Calculated properties

1. HfCp(NMe2)3 adsorbed on bare Pt(111), molecularly adsorbed at 0.94 per nm²: r²SCAN+rVV10 shortest bond from adsorbate N to surface Pt 2.13 Å, largest change in Hf-N bond length on adsorption 0.150 Å, largest change in Hf-C bond length on adsorption 0.092 Å, largest change in C-N bond length on adsorption 0.026 Å